First-principles data

compound, space group, theory, remark, energy of formation [eV/atom], measured
D019 Ti3Sn, -, HSE06, doubtful: it includes the strain energy of another functional's geometry, -0.31, -
Ba2Pt3Zn6, P-62m, PET-MAD-S 1.6 (machine-learned potential), -, -0.53, -
Ca2Mn3O8, C2/m, HSE06, not the ground state, -2.21, -
ScAuGa, P63/mmc, PET-OMat-S (machine-learned potential), -, -0.73, -
Nb2Sn3Pb, Fdd2, PET-MAD-S 1.6 (machine-learned potential), -, -0.05, -
Au5AgZn4, P4/mmm, r²SCAN+SOC, doubtful: it includes the strain energy of another functional's geometry, -0.20, -
Sc6Zn2Cd3Si, Amm2, MACE-MPA-0 (machine-learned potential), -, -0.36, -
Ag6AsPSe8, Pm, SCAN, doubtful: it includes the strain energy of another functional's geometry, -0.10, -
ordered Cd0.25Zn0.75S0.5Te0.5, P3m1, r²SCAN+SOC, doubtful: it includes the strain energy of another functional's geometry, -0.68, -
NbV2W9, Immm, PBEsol, -, -0.07, -
V6W5Mo, Immm, HSE06, doubtful: it includes the strain energy of another functional's geometry, -0.10, -
ScHfZn2, Fm-3m, HSE06, doubtful: it includes the strain energy of another functional's geometry, -0.26, -
GeTeSe, P21/c, PBEsol+D3(BJ), doubtful: it includes the strain energy of another functional's geometry, -0.03, -
Ti2Ru4Ni2AlSi3, I4mm, PBEsol, -, -0.65, -
Ta2Ni3Ge, P63/mmc, SevenNet-l3i5 (machine-learned potential), -, -0.34, -
YZrN2, R-3m, mBEEF, doubtful: it includes the strain energy of another functional's geometry, -1.91, -
La3Co3Sb, P63/m, SevenNet-0 (machine-learned potential), -, -0.37, -
La8AuZn2, C2/m, mBEEF, doubtful: it includes the strain energy of another functional's geometry, -0.29, -
TiPdNiSn, F-43m, r²SCAN-L, doubtful: it includes the strain energy of another functional's geometry, -0.43, -
BaCa3Ge2, Pmc21, HSE06, -, -0.63, -
ZnWSe4, Pnc2, MS-PBEl, doubtful: it includes the strain energy of another functional's geometry, -0.06, -
Pt2Cu, Cmcm, HSE06, doubtful: it includes the strain energy of another functional's geometry, -0.16, -
YLu3As2SbBi, Pm, PBEsol, -, -1.19, -
Ag2HgSiOTe2Se, Cm, r2SCAN, -, -0.44, -
ordered In0.25Ga0.75As0.5Sb0.5, Cmm2, r²SCAN+SOC, -, -0.29, -
LuAu4, I4/m, BLYP, doubtful: it includes the strain energy of another functional's geometry, -0.53, -
Pb7Sn2, P-31m, PBEsol, -, -0.01, -
Ti3FeN, Cmcm, PET-OMat-S (machine-learned potential), -, -0.92, -
hafnium nitride, P63/mmc, PBEsol, -, -1.92, "HfN (cubic, Fm-3m): formation enthalpy -88.24 kcal/mol"
HfRhGe, P-62m, MS-B86bl, doubtful: it includes the strain energy of another functional's geometry, -0.95, -
Y3Au4Si4, Immm, HSE06, -, -0.79, -
NbVO5, Pnma, r2SCAN, -, -2.72, -